Computed values

Task: estimate the r²SCAN result for Ge3Si (P-4m2).
Answer: B_0 76 GPa

Task: estimate the rigid-ion Morse (force field) result for tetragonal BaTiO3 (P4mm) (remark: doubtful).
Answer: wavenumber of the lowest-lying optical phonon at the Brillouin zone centre (negative if imaginary) 191.6 1/cm